First-principles data

compound & space group & system & method & remark & surface energy per unit area [J m-2] \\
\hline
NaFe$_2$GeN(100) slab & Cmcm, orthorhombic & - & r2SCAN & - & 1.16 \\
Au-Cd-Al compound Au$_7$CdAl$_2$ & I4/mmm, tetragonal & (116) facet & r2SCAN & - & 0.90 \\
GeSi$_7$(012) slab & P1, triclinic & - & r2SCAN & may be polar & 1.54 \\
P4O7Se & P-1 & (10-1) surface & r2SCAN+rVV10 & - & 0.14 \\
Y-Ir compound Y$_5$Ir$_3$ & P6$_3$/mcm, hexagonal & (0001) facet & r2SCAN & - & 1.01 \\
Tl3PmS3 & P21/m & (10-1) surface & r2SCAN+rVV10 & - & 0.29 \\
AgTe5 & Cmcm & (011) surface & r2SCAN & perhaps lowered by a distortion & 0.20 \\
Fe-Re-Al compound Fe$_2$ReAl & Fm$\bar{3}$m, cubic & (211) facet & r2SCAN & - & 2.59 \\
barium gallium oxide (Ba$_3$GaO$_5$) & I4/mcm, tetragonal & (112) facet & r2SCAN & - & 0.65 \\
Ag$_2$HgSiTeS$_3$(001) slab & Cm, monoclinic & - & r2SCAN+rVV10 & - & 0.42 \\
hafnium selenide (Hf$_3$Se$_4$) & P6$_3$/m, hexagonal & (11$\bar{2}$0) facet & r2SCAN & - & 0.75 \\
Sm-Ga compound SmGa$_2$ & P6/mmm, hexagonal & (11$\bar{2}$2) facet & r2SCAN & - & 1.26 \\